Computed values

| Crystal | Space group | Case | Method | Remark | avg. in-plane stress (+ = tension) [GPa] |
|---|---|---|---|---|---|
| Sc2InGaO6 | R3, rhombohedral | -2.25% equibiaxial strain in (0001) | DFT (PBEsol) | - | -8.764 |
| AuCoAs2 | P-3m1, trigonal | (10-10) biaxial strain, ε_∥ = +3%, ε_⊥ = 0 | PET-MAD-S 1.6 (machine-learned potential) | - | 6.846 |
| hunchunite (Au2Pb) | - | +2.4% equibiaxial strain in (110) | SCAN | - | 2.075 |
| Hf2ZrTiO8 | P-42m, tetragonal | (001) biaxial strain, ε_∥ = -4.5%, ε_⊥ = 0 | DFT (PBE) | - | -30.13 |
| GeSi2N4 | Pm, monoclinic | -2% equibiaxial strain in (001) | DFT (PBE) | - | -8.691 |
| willemite-II Si3N4 | - | (111) biaxial strain, ε_∥ = +1%, ε_⊥ = 0 | DFT (PBE) | - | 6.184 |
| Pt2Cu3Al5 | P4/mmm, tetragonal | +1.5% equibiaxial strain in (001) | DFT (PBE) | - | 1.233 |
| CsRbSn2Br6 | P4/mmm | +2% biaxial strain in the (100) plane | DFT (r2SCAN) | - | 0.985 |
| Nb2O2F3 | C2/c, monoclinic | +3% equibiaxial strain in (001) | DFT (PBEsol) | - | 5.388 |
| Au7Cu | C2/m, monoclinic | +3% equibiaxial strain in (100) | DFT (PBEsol) | - | 4.120 |
| WMo3O12 | Pm, monoclinic | -2.4% equibiaxial strain in (001) | rVV10 | - | -6.530 |
| AuCuSn8 | C222 | +0.5% biaxial strain in the (001) plane | DFT (PBE) | doubtful | 0.426 |
| LiNiO2 | P4/mmm, tetragonal | -0.75% equibiaxial strain in (110) | DFT (PBE) | doubtful | -2.672 |
| Ag3CuAl8 | C222, orthorhombic | -0.8% equibiaxial strain in (001) | DFT (r2SCAN) | - | -1.466 |
| CaLaAuSi3 | Amm2, orthorhombic | -1.5% equibiaxial strain in (001) | DFT-LDA | - | -2.198 |
| NaPb3 | P4/mmm, tetragonal | -1.5% equibiaxial strain in (110) | DFT (r2SCAN) | - | -0.448 |
| GeSi3O8 | P3 | -1% biaxial strain in the (10-10) plane | DFT (PBE) | - | -1.658 |
| edgarbaileyite (Hg6Si2O7) | - | -2% equibiaxial strain in (010) | DFT (PBEsol) | - | -3.461 |
| Ba2LaCu3O7 | Pmmm | +3% biaxial strain in the (001) plane, other dimensions held | DFT (PBEsol) | - | 8.509 |
| Ge2Ga2Te5 | P-3m1, trigonal | +1.2% equibiaxial strain in (0001) | r2SCAN+rVV10 | - | 1.098 |
| ZrCuHg2 | F-43m, cubic | +2% equibiaxial strain in (001) | DFT (PBEsol) | doubtful | 1.481 |
| V3MoO6 | R3, rhombohedral | (0001) biaxial strain, ε_∥ = +2.4%, ε_⊥ = 0 | DFT (r2SCAN) | - | 9.829 |
| In2ScAlN4 | Pm, monoclinic | (100) biaxial strain, ε_∥ = +3%, ε_⊥ = 0 | DFT (PBEsol) | - | 9.582 |
| NaNbO3 | Pna21 | +1.5% biaxial strain in the (001) plane | DFT-LDA | doubtful | 3.051 |